- self-trapped-hole peroxide center with net charge +2 in amorphous In-Zn mixed oxide ([In]:[Zn] = 1:2), on atoms within a few Å of an O site at the top of the valence band, originally bonded to Zn at 1.89 Å, Zn at 2.00 Å, In at 2.17 Å, In at 2.51 Å: HSE06 (remark: a learned potential made the glass; not checked against measurements, and a related check on crystals missed; a single hole may be bound too weakly; one site in one model; includes a lasting rearrangement of the glass) (+2/+1) CTL below the CBM 1.10 eV, (+2/+1) CTL above the VBM 0.91 eV
- interstitial O2 molecule in amorphous In-Ga-Zn oxide (In:Ga:Zn = 1:1:2), adjacent to a void, where the charge 0 state is a triplet O2 molecule with no metal bound to either O: HISS (remark: a learned potential made the glass; not checked against measurements, and a related check on crystals missed; one site in one model) (0/-2) CTL below the CBM 0.77 eV, (0/-1) CTL below the CBM 0.71 eV, (-1/-2) CTL below the CBM 0.83 eV
- self-trapped holes (a peroxide at charge +2) in amorphous Ga-Zn oxide (Ga:Zn = 5:1), on atoms within a few Å of an O site at the top of the valence band, originally bonded to Ga at 1.83 Å, Ga at 1.84 Å, Zn at 2.01 Å: r2SCAN (remark: a learned potential made the glass; not checked against measurements, and a related check on crystals missed; a single hole may be bound too weakly; one site in one model; a lower form of another sort isn't counted) (+2/+1) CTL below the CBM 2.07 eV, (+2/+1) CTL above the VBM 0.31 eV
- interstitial hydrogen in amorphous indium gallium zinc oxide (In:Ga:Zn = 5:1:3), average over sites: HSE06 (relaxed in HSE06) (remark: a learned potential made the glass; not checked against measurements; the RPA puts such levels lower in energy; some of its traps are shallow in r2SCAN, and may ionise in a larger cell) (+1/-1) CTL below the CBM -0.90 eV, (+1/-1) charge transition level below the conduction band minimum, after any downhill hop in each charge state -0.94 eV
- O-site Cl dopant in amorphous InGaZnO (In/Ga/Zn = 2/3/1), at an O position whose bonds measured 1.94 and 2.06 Å to Ga and 2.23 and 2.37 Å to In before the defect was created: HISS (remark: a learned potential made the glass; not checked against measurements; one site in one model; includes a lasting rearrangement of the glass) (+1/-1) CTL below the CBM 0.27 eV
- N occupying the oxygen site in a-InGaZnO4 cooled from the melt at 3 K/ps, at the oxygen site bound to gallium at 1.84 and 1.86 Å and to indium at 2.20 Å before defect formation: HSE06 (relaxed in HSE06) (remark: a learned potential made the glass; not checked against measurements, and a related check on crystals missed; one site in one model; includes a lasting rearrangement of the glass) (+1/0) CTL below the CBM 1.26 eV, (+1/-1) CTL above the VBM 1.51 eV, (+1/0) CTL above the VBM 1.52 eV
- N dopant at the O site of amorphous In-Ga-O with cation ratio In:Ga = 3:1, fourfold O site in the pristine host, with Ga at 1.97 Å and In at 2.12, 2.19 and 2.32 Å: HISS (remark: a learned potential made the glass; not checked against measurements, and a related check on crystals missed; one site in one model) (+1/-1) CTL below the CBM 0.78 eV, (+1/-1) CTL above the VBM 2.51 eV
- interstitial O in amorphous In-Ga oxide (In:Ga = 1:1), at a site where it rests at charge 0 as a peroxide ion, with O bonded to Ga at 1.90 Å, In at 2.18 Å, In at 2.53 Å, and O bonded to In at 2.13 Å, In at 2.43 Å: DD-PBE0 (remark: a learned potential made the glass; not checked against measurements, and a related check on crystals missed; one site in one model) (0/-2) CTL below the CBM 1.34 eV, (0/-2) CTL above the VBM 2.17 eV